Simulation summary

With harmonic transition-state theory on rev-vdW-DF2, we obtain for cyclo[C(CHCH)CHCHCHCH]* → CHCHCHCHCCHCH* on Rh(100) (remark: this method missed its lab check on barriers) a lg(k_fwd/s⁻¹) at 200 °C of 2.5, a lg(k_fwd/s⁻¹) at 300 °C of 4.4, a lg(k_fwd/s⁻¹) at 400 °C of 5.7 and a decadic logarithm of the backward rate coefficient in s⁻¹ at 300 °C of 7.6.